{"formula": "corundum (Al2O3)", "case": "carbon substituting for aluminum next to a vacancy on the aluminum sublattice (CAl–VAl), charge +1, spin 3/2, about C1 symmetry, nucleus: O with 4 Al at 1.86 to 2.04 Å, 6.26 Å from the atom with the most spin", "xc": "DD-PBE0 on HSE06 geometries", "remark": "a state with opposed spins is lower; the ground state is unsure", "isotropic ¹⁷O HFCC [MHz]": -10.2, "b(¹⁷O) in A∥ = a + 2b [MHz]": -7.32, "oxygen-17 quadrupole coupling constant (QCC) [MHz]": 3.14, "net unpaired spin inside the atomic Voronoi polyhedron [electrons]": 0.123}
{"formula": "α-quartz SiO2", "sg": "P3221", "case": "As on Si's site next to F on O's site, charge +1, spin 1/2, about C1 symmetry, nucleus: O with 1 Si at 1.66 Å and 1 As at 1.69 Å, 1.69 Å from the atom with the most spin", "xc": "DD-PBE0 on HSE06 geometries", "remark": "this charge is never the stable one", "isotropic ¹⁷O HFCC [MHz]": -48.7, "b(¹⁷O) in A∥ = a + 2b [MHz]": -26.5, "oxygen-17 quadrupole coupling constant (QCC) [MHz]": -8.50, "net unpaired spin inside the atomic Voronoi polyhedron [electrons]": 0.136}
{"formula": "monoclinic HfO2", "sg": "P21/c, No. 14", "case": "carbon substituting for oxygen next to the fluorine interstitial (C_O–F_i), charge 0, spin 1/2, on the O site with 3 Hf at a mean 2.08 Å, about C1 symmetry, nucleus: O with 4 Hf at 2.10 to 2.26 Å, 2.72 Å from the atom with the most spin", "xc": "HSE06", "remark": "a lower, rearranged state exists", "isotropic ¹⁷O HFCC [MHz]": -16.6, "b(¹⁷O) in A∥ = a + 2b [MHz]": -3.45, "oxygen-17 quadrupole coupling constant (QCC) [MHz]": -1.12, "electric field gradient asymmetry parameter": 0.27, "net unpaired spin inside the atomic Voronoi polyhedron [electrons]": 0.026, "integrated s spin density inside the atomic PAW sphere [electrons]": 0.002}
{"formula": "monoclinic ZrO2", "case": "copper substituting for zirconium (CuZr), charge +2, spin 3/2, about C1 symmetry, nucleus: O with 3 Zr at 2.09 to 2.16 Å, 3.93 Å from the atom with the most spin", "xc": "DD-PBE0 on HSE06 geometries", "remark": "a lower, rearranged state exists; the ground state is unsure", "isotropic ¹⁷O HFCC [MHz]": -2.44, "b(¹⁷O) in A∥ = a + 2b [MHz]": -3.66, "net unpaired spin inside the atomic Voronoi polyhedron [electrons]": 0.065}
{"formula": "ordered Hf0.5Zr0.5O2", "sg": "Pc, No. 7", "case": "carbon substituting for oxygen (CO), polar orthorhombic phase, Hf and Zr in alternate (001) planes, charge +1, spin 1/2, on the O site with 2 Hf and 2 Zr at a mean 2.19 Å, about C1 symmetry, nucleus: O with 2 Hf at 2.13 to 2.23 Å and 2 Zr at 2.15 to 2.24 Å, 2.79 Å from the atom with the most spin", "xc": "HSE06", "remark": "this charge is never the stable one", "isotropic ¹⁷O HFCC [MHz]": -8.10, "b(¹⁷O) in A∥ = a + 2b [MHz]": -2.89, "oxygen-17 quadrupole coupling constant (QCC) [MHz]": -1.14, "electric field gradient asymmetry parameter": 0.73, "net unpaired spin inside the atomic Voronoi polyhedron [electrons]": 0.019, "integrated s spin density inside the atomic PAW sphere [electrons]": 0.001}
{"formula": "InGaZnO4", "sg": "P2/m, No. 10", "case": "lithium substituting for zinc (LiZn), Ga and Zn ordered in rows, charge 0, spin 1/2, about C1 symmetry, nucleus: O with 1 Ga at 1.91 Å, 1 Li at 2.03 Å and 1 Zn at 2.03 Å, with the most spin", "xc": "PBEsol on HSE06 geometries", "isotropic ¹⁷O HFCC [MHz]": -22.7, "b(¹⁷O) in A∥ = a + 2b [MHz]": -79.7, "oxygen-17 quadrupole coupling constant (QCC) [MHz]": -7.04, "net unpaired spin inside the atomic Voronoi polyhedron [electrons]": 0.537}
{"formula": "wurtzite ZnO", "case": "lithium substituting for zinc next to a vacancy on the zinc sublattice (LiZn–VZn), charge -2, spin 1/2, about C1 symmetry, nucleus: O with 4 Zn at 1.97 to 1.99 Å, 3.01 Å from the atom with the most spin", "xc": "DD-PBE0 on HSE06 geometries", "isotropic ¹⁷O HFCC [MHz]": -3.46, "b(¹⁷O) in A∥ = a + 2b [MHz]": -3.97, "oxygen-17 quadrupole coupling constant (QCC) [MHz]": 0.24, "net unpaired spin inside the atomic Voronoi polyhedron [electrons]": 0.020}